amorphous In-Ga-Zn oxide (In:Ga:Zn = 4:2:3), O atom (bonded to 2 In, 1 Ga and 1 Zn; 3.22 Å from the defect) at interstitial H (charge -1; as H on metal; nearest metals In at 1.8 Å, Zn at 2.3 Å, In at 2.8 Å, Zn at 3.0 Å and Zn at 3.1 Å) | DFT-r2SCAN (remark: such values missed their lab check; a learned potential made the glass; usually not the lowest form at this charge) | quadrupole coupling C_Q of ¹⁷O: 1.82 MHz | field-gradient asymmetry η: 0.82
amorphous mixed oxide of indium, gallium and zinc in the atomic proportions 1:1:2, O atom (bonded to 1 In, 1 Ga and 2 Zn; 2.84 Å from the defect) at interstitial H (charge -1; as H on metal; nearest metals Zn at 1.7 Å, In at 1.9 Å, Zn at 2.3 Å, Zn at 2.9 Å and Ga at 3.1 Å) | LAK on r2SCAN geometries (remark: such values missed their lab check; a learned potential made the glass; usually not the lowest form at this charge; includes a lasting rearrangement of the glass) | quadrupole coupling C_Q of ¹⁷O: 2.69 MHz
amorphous phase of InGaZnO4 (3 K/ps quench), O atom (bonded to 3 Ga; 2.92 Å from the defect) at an O vacancy (charge +2; the missing O was bonded to 3 Ga; nearest metals Ga at 1.7 Å, Ga at 2.1 Å, Ga at 2.7 Å, Ga at 2.7 Å and In at 3.3 Å) | LAK on r2SCAN geometries (remark: such values missed their lab check; a learned potential made the glass; includes a lasting rearrangement of the glass) | quadrupole coupling C_Q of ¹⁷O: 4.76 MHz
amorphous mixed oxide of indium, gallium and zinc in the atomic proportions 1:1:4, O atom (bonded to 1 In and 3 Zn at 1.96 to 2.19 Å), undefected host, quenched structure no. 3 | r2SCAN with semicore states (remark: such values missed their lab check; a learned potential made the glass) | quadrupole coupling C_Q of ¹⁷O: -2.82 MHz
a-InGaO (In:Ga = 3:1), O atom (bonded to 3 In and 1 Ga; 2.98 Å from the defect) at an O vacancy (charge 0; the missing O was bonded to 1 In and 2 Ga; nearest metals Ga at 1.6 Å, Ga at 1.9 Å, In at 2.0 Å, Ga at 3.2 Å and In at 3.2 Å) | DFT-r2SCAN (remark: such values missed their lab check; a learned potential made the glass) | quadrupole coupling C_Q of ¹⁷O: -2.62 MHz | field-gradient asymmetry η: 0.31
amorphous Ga2O3, O atom (bonded to 4 Ga; 3.18 Å from the defect) at interstitial H (charge -1; as H on metal; nearest metals Ga at 1.6 Å, Ga at 2.8 Å, Ga at 2.9 Å, Ga at 3.0 Å and Ga at 3.2 Å) | LAK on r2SCAN geometries (remark: such values missed their lab check; a learned potential made the glass; usually not the lowest form at this charge) | quadrupole coupling C_Q of ¹⁷O: -2.33 MHz
amorphous mixed oxide of indium, gallium and zinc in the atomic proportions 3:1:1, O atom (bonded to 1 In and 2 Ga at 1.86 to 2.28 Å), undefected host, quenched structure no. 1 | r2SCAN with semicore states (remark: such values missed their lab check; a learned potential made the glass) | quadrupole coupling C_Q of ¹⁷O: 5.24 MHz
amorphous mixed oxide of indium, gallium and zinc in the atomic proportions 2:1:1, O atom (bonded to 1 In, 1 Ga and 1 Zn; 3.97 Å from the defect) at an O vacancy holding one H (charge +1; as H on metal; the missing O was bonded to 1 Ga and 2 Zn; nearest metals Ga at 1.9 Å, Zn at 2.0 Å, Zn at 2.8 Å, Zn at 3.0 Å and Zn at 3.3 Å) | LAK on r2SCAN geometries (remark: such values missed their lab check; a learned potential made the glass) | quadrupole coupling C_Q of ¹⁷O: 4.80 MHz
a-InZnO (In:Zn = 5:1), O atom (bonded to 2 In and 1 Zn at 2.04 to 2.08 Å), undefected host, quenched structure no. 2 | LAK on r2SCAN geometries (remark: such values missed their lab check; a learned potential made the glass) | quadrupole coupling C_Q of ¹⁷O: 2.51 MHz
a-InGaO (In:Ga = 2:1), O atom (of a hydroxyl; neighbours In at 2.10 Å (which has 6 O), In at 2.17 Å (5 O); H at 0.966 Å; 0.97 Å from the defect) at interstitial H (charge -1; as a hydroxyl; nearest metals In at 2.4 Å, In at 2.5 Å, In at 2.6 Å, Ga at 2.8 Å and In at 3.1 Å) | LAK on r2SCAN geometries (remark: such values missed their lab check; a learned potential made the glass; the structure isn't a minimum in HSE06; it may ionize in a larger cell; metals trap two of the electrons, and in HSE06 such forms are almost never as stable as charge +1) | quadrupole coupling C_Q of ¹⁷O: -6.70 MHz | field-gradient asymmetry η: 0.48
amorphous mixed oxide of indium, gallium and zinc in the atomic proportions 3:2:1, O atom (bonded to 2 Ga and 1 Zn at 1.83 to 1.94 Å), undefected host, quenched structure no. 2 | DFT-r2SCAN (remark: such values missed their lab check; a learned potential made the glass) | quadrupole coupling C_Q of ¹⁷O: 4.64 MHz | field-gradient asymmetry η: 0.40
amorphous mixed oxide of indium, gallium and zinc in the atomic proportions 1:2:1, O atom (bonded to 2 In, 1 Ga and 1 Zn at 1.95 to 2.27 Å), undefected host, quenched structure no. 2 | r2SCAN with semicore states (remark: such values missed their lab check; a learned potential made the glass; the sign means little, as η is near 1) | quadrupole coupling C_Q of ¹⁷O: 1.94 MHz